{"compound": "Hf2Ti2NbN5 (hafnium titanium niobium nitride)", "space_group": "Imm2", "method": "GGA-PBE", "remark": "doubtful: it includes the strain energy of another functional's geometry", "enthalpy of formation [eV atom⁻¹]": -1.7}
{"compound": "InBi2SbS6", "space_group": "Cm", "method": "PBE+D3", "average volume per atom [Å^3/atom]": 25}
{"compound": "Ti2VC3 (titanium vanadium carbide)", "space_group": "Immm", "method": "GGA-PBE", "electronic DOS in a window of about ±0.2 eV centered on the Fermi energy [states/eV per atom]": 0.331}
{"compound": "PbAl2GeI2", "space_group": "P3m1", "system": "2D form, 2 layers", "method": "PBE+D3", "computed VBM–CBM gap [eV]": 0.0}
{"compound": "(111) cubic dicalcium silicide surface", "system": "8.3 Å film", "method": "r²SCAN", "average nearest-neighbor distance ⟨d_NN⟩ [angstrom]": 3.096, "z_max − z_min of the slab's atomic positions [angstrom]": 6.154, "shortest interatomic distance [angstrom]": 3.087}
{"compound": "HfSSe", "space_group": "P3m1", "method": "PBE+D3(BJ)", "cell length a [angstrom]": 3.668, "lattice parameter c [angstrom]": 17.73}
{"compound": "(110) ordered Sn0.25Si0.25Ge0.5 surface", "space_group": "I-42d", "system": "10.3 Å film, hydrogen-capped", "method": "GGA-PBEsol", "VBM depth below vacuum [eV]": 4.5}
{"compound": "Ta2O5 (tantalum pentoxide)", "space_group": "Cmmm", "system": "N replacing O (N_O) (site 1 of 3), 1 in 20", "method": "GGA-PBEsol", "cell length a [angstrom]": 3.844, "b [angstrom]": 13.02, "lattice parameter c [angstrom]": 3.864, "average bond length at the dopant site (2 nearest neighbors) [angstrom]": 1.989, "atomic volume change ΔΩ/Ω_0 [%]": -0.149}